Simulation summary

Crystal & Space group & Case & Functional & Remark & Result \\
\hline
inverse perovskite Ti$_3$InN & - & isolated Te solute atom & DFT (r2SCAN) & it replaces In & solution enthalpy at the solid solubility limit 2.15 eV; change in volume on solute incorporation 0.0 Å³ per solute atom \\
C54 TiSi$_2$ & Fddd, No. 70 & isolated Zr solute atom & DFT (r2SCAN) & it replaces Ti & solution enthalpy at the solid solubility limit 0.75 eV; change in volume on solute incorporation 8.2 Å³ per solute atom \\
phi-Mn$_3$Al$_{10}$ & - & isolated As solute atom & DFT (r2SCAN) & it replaces Al & solution enthalpy at the solid solubility limit 1.47 eV; change in volume on solute incorporation 0.8 Å³ per solute atom \\
IrSn4 & P3121 & dilute Mn solute & DFT (r2SCAN) & it replaces Sn & solution enthalpy at the solid solubility limit 0.04 eV; change in volume on solute incorporation -5.9 Å³ per solute atom; solute magnetic moment 4.3 μB \\
Ti5MoN6 & C2/m & dilute Ca solute & DFT (r2SCAN) & it replaces Ti & solution enthalpy at the solid solubility limit 1.03 eV; change in volume on solute incorporation 6.8 Å³ per solute atom \\
tetragonal YC$_2$ & - & dilute Ta substituting for Y & DFT (r2SCAN) & - & solution enthalpy at the solid solubility limit 3.29 eV; change in volume on solute incorporation -10.5 Å³ per solute atom; solute magnetic moment 0.2 μB \\
NbAs & I41md & dilute Ni solute & DFT (r2SCAN) & it replaces Nb & solution enthalpy at the solid solubility limit 2.17 eV; change in volume on solute incorporation -2.6 Å³ per solute atom \\
orthorhombic PdGe & - & isolated Ni solute atom & DFT (r2SCAN) & it replaces Pd & solution enthalpy at the solid solubility limit 0.19 eV; change in volume on solute incorporation -5.2 Å³ per solute atom \\
SrPdIn$_4$ & Cmcm, No. 63 & isolated Cu solute atom & DFT (r2SCAN) & it replaces Pd & solution enthalpy at the solid solubility limit 0.06 eV; change in volume on solute incorporation -2.1 Å³ per solute atom \\
2H-NbSe$_2$ & P6$_3$/mmc, No. 194 & isolated Ta solute atom & r2SCAN+rVV10 & it replaces Nb & solution enthalpy at the solid solubility limit 0.01 eV; change in volume on solute incorporation -0.1 Å³ per solute atom; solute magnetic moment 0.4 μB \\
CaPdIn & Pnma & dilute Cu solute & DFT (r2SCAN) & it replaces Pd & solution enthalpy at the solid solubility limit 0.10 eV; change in volume on solute incorporation -1.6 Å³ per solute atom \\
CrB-type NiB & - & isolated Te solute atom & DFT (r2SCAN) & it replaces B & solution enthalpy at the solid solubility limit 7.34 eV; change in volume on solute incorporation 21.1 Å³ per solute atom \\
V$_2$GaC MAX phase & - & isolated Co solute atom & DFT (r2SCAN) & it replaces Ga & solution enthalpy at the solid solubility limit 0.52 eV; change in volume on solute incorporation -2.1 Å³ per solute atom; solute magnetic moment 1.9 μB \\
rock-salt MnN & Fm-3m, No. 225 & isolated Al solute atom & DFT (r2SCAN) & it replaces Mn & solution enthalpy at the solid solubility limit 0.77 eV; change in volume on solute incorporation -1.1 Å³ per solute atom \\
fluorite-type NiSi$_2$ & - & isolated Nb solute atom & DFT (r2SCAN) & it replaces Si & solution enthalpy at the solid solubility limit 1.87 eV; change in volume on solute incorporation 7.7 Å³ per solute atom; strongest impurity–vacancy binding energy (vacancy on a neighbouring site) -0.37 eV \\
tr3-CaSi$_2$ & - & isolated Sn solute atom & DFT (r2SCAN) & it replaces Si & solution enthalpy at the solid solubility limit 0.48 eV; change in volume on solute incorporation 12.9 Å³ per solute atom; strongest impurity–vacancy binding energy (vacancy on a neighbouring site) 0.64 eV \\
NiGe$_2$ & Cmce, No. 64 & isolated Ca solute atom & DFT (r2SCAN) & it replaces Ge & solution enthalpy at the solid solubility limit 1.11 eV; change in volume on solute incorporation 9.4 Å³ per solute atom \\
ordered W$_{0.875}$Mo$_{0.125}$ & Im-3m, No. 229 & isolated Ni solute atom & DFT (r2SCAN) & it replaces Mo & solution enthalpy at the solid solubility limit 1.30 eV; change in volume on solute incorporation -3.9 Å³ per solute atom \\
epsilon-AuSn$_2$ & - & isolated Si solute atom & DFT (r2SCAN) & it replaces Sn & solution enthalpy at the solid solubility limit 0.61 eV; change in volume on solute incorporation -10.2 Å³ per solute atom \\
orthorhombic PtSi & Pnma, No. 62 & isolated Al solute atom & DFT (r2SCAN) & it replaces Si & solution enthalpy at the solid solubility limit -0.13 eV; change in volume on solute incorporation 0.0 Å³ per solute atom \\
Ti$_3$AlC$_2$ MAX phase & - & dilute O substituting for C & DFT (r2SCAN) & - & solution enthalpy at the solid solubility limit -0.26 eV; change in volume on solute incorporation -2.4 Å³ per solute atom \\
MnFeGe & P-3m1, No. 164 & dilute B substituting for Ge & DFT (r2SCAN) & - & solution enthalpy at the solid solubility limit 1.18 eV; change in volume on solute incorporation -10.4 Å³ per solute atom \\
Mo5Ge3 & I4/mcm & dilute Cr solute & DFT (r2SCAN) & it replaces Mo & solution enthalpy at the solid solubility limit 0.00 eV; change in volume on solute incorporation -3.0 Å³ per solute atom; solute magnetic moment 2.0 μB \\
NbSiAs & P4/nmm, No. 129 & isolated Sb solute atom & DFT (r2SCAN) & it replaces As & solution enthalpy at the solid solubility limit 0.27 eV; change in volume on solute incorporation 6.3 Å³ per solute atom \\